DFT results

orthorhombic ordered W0.6Mo0.4 (Fmmm), -1.2% biaxial strain in the (100) plane by LDA → density of states within about 0.2 eV of the Fermi energy 0.514 states/eV per atom
orthorhombic ordered Al1.5Ga1.5N2As (Amm2), at 10 GPa by PBEsol → lattice parameter a 3.996 Å, unit cell dimension b 3.082 Å, c-axis lattice parameter 26.25 Å, crystal density 5.095 g/cm3, average nearest-neighbor distance 1.980 Å, min. As–1NN distance 2.371 Å
orthorhombic ZrNbSi2 (Pmmm), on the lattice of ZrHfSi2 by LDA → density of states within about 0.2 eV of the Fermi energy 0.596 states/eV per atom, mean magnitude of the group velocity on the Fermi surface 4.872 10⁵ m/s
trigonal YLuO3 (P3m1), -1% biaxial strain in the (0001) plane by PBE → harmonic mean of the directional hole effective masses 0.897 m₀, strain energy 2.578 meV atom⁻¹, mean in-plane stress σ_∥ (positive = tensile) -2.903 GPa
L12 scandium trialuminide by PBE → density of states within about 0.2 eV of the Fermi energy 0.340 states/eV per atom, mean magnitude of the group velocity on the Fermi surface 6.990 10⁵ m/s, intraband plasma frequency ω_p (isotropic average) 5.703 eV, direction-averaged resistivity scaling figure of merit (ρ_0λ) 13.30 10⁻¹⁶ Ω m²
monoclinic ordered Sn0.125Si0.875 (Cm) by PBEsol → heat of formation 0.08 eV atom⁻¹
rhombohedral ordered Cd0.5Zn0.5S (R3m), -1.6% uniaxial strain along [0001] by PBEsol → harmonic mean of the directional hole effective masses 0.326 m₀, strain energy 1.769 meV atom⁻¹, uniaxial stress σ (positive in tension) -1.474 GPa
HfZrO4 (I41/a) by PBEsol → heat of formation -3.59 eV atom⁻¹
gallium(III) antimonide by r2SCAN → volume 28.8 A^3/atom
Hf7V (P-6m2), +2% biaxial strain in the (0001) plane by PBEsol (remark: doubtful) → (0001) out-of-plane strain -1.892 %
monoclinic Sr2PbSnO6 (C2/m) by PBEsol → computed VBM–CBM gap 0.84 eV
Ba2SnTiO6 (Fm-3m), +1% biaxial strain in the (001) plane by PET-OMat-S+D3(BJ) (machine-learned potential) → volume 13.8 A^3/atom